First-principles data

orthorhombic V7Ru5 in Cmmm, #65 was studied in r2SCAN + SOC, where its MAE density equals 0.061 MJ/m³ and its magnetocrystalline anisotropy energy equals 0.0087 meV per magnetic atom.
The 193Ir Mössbauer spectrum of LiMgIrCl6 in P-31c was studied in r2SCAN meta-GGA, where its Mössbauer quadrupole splitting of iridium equals -0.08 mm/s, its EFG tensor eigenvalue V_zz for Ir equals -0.55 ×10²¹ V/m² and its EFG asymmetry parameter η at the Ir site equals 0.00.
Within r2SCAN+rVV10, monoclinic Cs3Bi2 in C2/c, #15 is found to have a B of 12.3 GPa.
Within GW (G0W0 from r2SCAN), monoclinic Mg2NbNi3Sb3 in Cc, #9 is found to have a calculated band gap of 0.62 eV.
Within r2SCAN meta-GGA, monoclinic Ba2AuSn in P21/m, #11 is found to have an EFG tensor eigenvalue V_zz for Au of 37.9 ×10²¹ V/m², an EFG asymmetry parameter η at the Au site of 0.77, a magnitude of C_Q(Au) of 502 MHz and a highest ν_NQR(Au) of 275 MHz.
Within r2SCAN+rVV10, trigonal W3Te2S4 in P3m1, #156 is found to have a D(E_F) of 0.07 per eV per atom and a bare Sommerfeld coefficient of 1.44 mJ/(mol K²).
Within HSE06 hybrid DFT, Al-site Cr (CrAl) in Al25Hf12.5O62.5 glass (at.%) (mean across sites) (remark: this method failed its lab check; a learned potential made the glass) is found to have a (3+/+) CTL above the VBM of 0.79 eV and a (3+/+) CTL below the CBM of 4.94 eV.
trigonal Rb2PtC2 in P-3m1, #164 was studied in r2SCAN shifted to the HSE06 gap, where its α_dir(589 nm) equals 24 per μm.